Formula & Symmetry & System & Functional & Remark & Phonon thermal conductivity k$_{ph}$ at room temperature for a Casimir length of 20 nm [W/(m K)] & Phonon thermal conductivity k$_{ph}$ at room temperature for a Casimir length of 100 nm [W/(m K)] & Phonon thermal conductivity k$_{ph}$ at room temperature for a Casimir length of 1000 nm [W/(m K)] \\
\hline
4H-SiC & P63mc & W on C's site, 4H polytype, hexagonal (h) C site, charge +2, W relaxed off the site, like an interstitial beside a vacancy, no free-carrier scattering, 1e20 defects/cm³, averaged over directions & HSE06 (partly with r²SCAN force constants) + T-matrix and Boltzmann transport & the same calculation in r2SCAN missed its lab check on dopants that give free carriers; the defect's scattering is probably a little low; from a small supercell, whose images affect the defect strongly & 20.0 & 33.6 & 44.7 \\